{"formula": "monoclinic InGaAl4P4As2", "sg": "C2", "case": "neutral Ga self-interstitial, 48-atom cell, from the pure elements", "xc": "PBEsol+D3(BJ)", "remark": "doubtful: it includes the strain energy of another functional's geometry", "formation energy [eV]": 2.62}
{"formula": "monoclinic ScGa2Al3N6", "sg": "Cm", "case": "neutral Sc on the Ga site (site 1 of 2), 36-atom cell, from the pure elements", "xc": "RPBE", "remark": "doubtful: it includes the strain energy of another functional's geometry", "formation energy [eV]": -2.08}
{"formula": "monoclinic Sn2S3Se", "sg": "Cm", "case": "neutral Se-site vacancy (site 2 of 2), 24-atom cell, from the pure elements", "xc": "rev-vdW-DF2", "formation energy [eV]": 1.28}
{"formula": "titanium dioxide-II", "sg": "Pbcn", "case": "neutral O-site vacancy, 24-atom cell, O-rich", "xc": "r2SCAN", "formation energy [eV]": 5.91}
{"formula": "SnSiO4", "sg": "P-421m", "case": "neutral Sn-on-Si antisite, 24-atom cell, from the pure elements", "xc": "SevenNet-l3i5 (machine-learned potential)", "formation energy [eV]": 3.36}
{"formula": "trigonal platinum ditelluride", "sg": "P-3m1", "case": "neutral Te-site vacancy, 27-atom cell, Te-rich", "xc": "PBEsol", "remark": "doubtful", "formation energy [eV]": 2.04}
{"formula": "TaSiC2", "sg": "P63mc", "case": "neutral Ta-on-Si antisite, 32-atom cell, from the pure elements", "xc": "PBEsol", "formation energy [eV]": 0.35}
{"formula": "rhombohedral AlCu", "sg": "R-3m", "case": "neutral Cu on the Al site, 32-atom cell, Cu-rich", "xc": "PBE", "formation energy [eV]": -0.20}
{"formula": "Al6As2PSb3", "sg": "P31m", "case": "neutral P-on-Al antisite (next to 1 As and 3 Sb), 36-atom cell, from the pure elements", "xc": "SevenNet-0 (machine-learned potential)", "formation energy [eV]": 1.33}
{"formula": "In2Ga2AlP5", "sg": "Cm", "case": "neutral P vacancy (next to 1 Al and 3 In), 30-atom cell, from the pure elements", "xc": "PET-OMat-S+D3(BJ) (machine-learned potential)", "formation energy [eV]": 1.92}
{"formula": "trigonal CoNi2Si6", "sg": "P-3m1", "case": "neutral Si on the Ni site, 36-atom cell, from the pure elements", "xc": "PBE", "remark": "doubtful: it includes the strain energy of another functional's geometry", "formation energy [eV]": 3.37}
{"formula": "monoclinic In3Ga2As3Sb2", "sg": "Cm", "case": "neutral In-site vacancy (next to 1 As and 3 Sb), 30-atom cell, from the pure elements", "xc": "PBEsol", "remark": "doubtful", "formation energy [eV]": 1.35}
{"formula": "orthorhombic HfTaSi", "sg": "Pnma", "case": "neutral Ta on the Hf site, 24-atom cell, from the pure elements", "xc": "SCAN", "remark": "doubtful: it includes the strain energy of another functional's geometry", "formation energy [eV]": 0.47}
{"formula": "hexagonal TaNb2N3", "sg": "P-6m2", "case": "neutral N-site vacancy (next to 6 Nb), under +1.5% of biaxial strain in the (0001) plane, 24-atom cell, from the pure elements", "xc": "PBEsol", "formation energy [eV]": 4.95}
{"formula": "orthorhombic W3Ge2Si4", "sg": "Fmm2", "case": "neutral Si-site vacancy (next to 2 Ge, 3 Si and 5 W), 27-atom cell, from the pure elements", "xc": "PET-OMAD-S (machine-learned potential)", "formation energy [eV]": 2.09}
{"formula": "monoclinic Ta3Nb2C5", "sg": "C2/m", "case": "neutral Nb-site vacancy, 30-atom cell, from the pure elements", "xc": "PET-OMAD-S (machine-learned potential)", "formation energy [eV]": 4.19}
{"formula": "orthorhombic Sn2GeSi7", "sg": "Imm2", "case": "neutral Si-site vacancy (site 3 of 7), 30-atom cell, from the pure elements", "xc": "PET-MAD-S 1.6 (machine-learned potential)", "formation energy [eV]": 1.66}
{"formula": "anatase iridium oxide", "case": "neutral N interstitial, 30-atom cell, O-rich", "xc": "r2SCAN", "remark": "doubtful", "formation energy [eV]": 2.10}
{"formula": "hexagonal EuCo2Al9", "sg": "P6/mmm", "case": "neutral N interstitial, 24-atom cell, from the pure elements", "xc": "SevenNet-l3i5 (machine-learned potential)", "formation energy [eV]": -1.10}
{"formula": "rhombohedral tin carbide", "sg": "R3m", "case": "neutral Sn-site vacancy (site 4 of 4), 32-atom cell, C-rich", "xc": "r2SCAN", "formation energy [eV]": 5.98}
{"formula": "Mo4Se5S3", "sg": "P1", "case": "neutral Se-on-Mo antisite (site 4 of 4), 24-atom cell, from the pure elements", "xc": "r2SCAN+D3(BJ)", "formation energy [eV]": 5.91}
{"formula": "trigonal SnSi2C3", "sg": "P3m1", "case": "neutral C-site vacancy (site 4 of 6), 36-atom cell, from the pure elements", "xc": "MACE-MPA-0 (machine-learned potential)", "formation energy [eV]": 2.97}
{"formula": "rhombohedral Ta2BP", "sg": "R-3m", "case": "neutral Ta-site vacancy, 28-atom cell, from the pure elements", "xc": "r2SCAN", "formation energy [eV]": 3.86}
{"formula": "monoclinic W3Mo", "sg": "P2/m", "case": "neutral Mo-site vacancy, 32-atom cell, Mo-rich", "xc": "PBEsol", "formation energy [eV]": 3.31}
{"formula": "Sr2GaTaO6", "sg": "I4/m", "case": "neutral O vacancy (6-fold site), 30-atom cell, from the pure elements", "xc": "WC", "remark": "doubtful: it includes the strain energy of another functional's geometry", "formation energy [eV]": 5.79}
{"formula": "monoclinic Ir3SnO8", "sg": "P2/m", "case": "neutral H interstitial, 24-atom cell, from the pure elements", "xc": "PBEsol", "formation energy [eV]": -0.06}
{"formula": "tetragonal NaAgTe", "sg": "P4/nmm", "case": "neutral Na-site vacancy, 24-atom cell, from the pure elements", "xc": "SevenNet-l3i5 (machine-learned potential)", "formation energy [eV]": 1.55}
{"formula": "tetragonal silver(II) oxide", "sg": "P42/mmc", "case": "neutral H interstitial, 32-atom cell, O-rich", "xc": "MACE-MPA-0 (machine-learned potential)", "formation energy [eV]": -0.54}
{"formula": "orthorhombic GeSi2N4", "sg": "Imma", "case": "neutral Si-site vacancy (6-fold site), 28-atom cell, from the pure elements", "xc": "MACE-MPA-0 (machine-learned potential)", "formation energy [eV]": 8.25}
{"formula": "face-centered cubic ruthenium", "case": "neutral Ru vacancy, 27-atom cell, from the pure elements", "xc": "r2SCAN", "formation energy [eV]": 2.52}
{"formula": "cubic rubidium magnesium fluoride", "case": "neutral Rb-site vacancy, 35-atom cell, from the pure elements", "xc": "PBE", "formation energy [eV]": 6.27}
{"formula": "hexagonal TaNbC2", "sg": "P-6m2", "case": "neutral C-site vacancy (next to 2 Nb and 3 Ta), 48-atom cell, from the pure elements", "xc": "PET-OMat-S (machine-learned potential)", "formation energy [eV]": 1.60}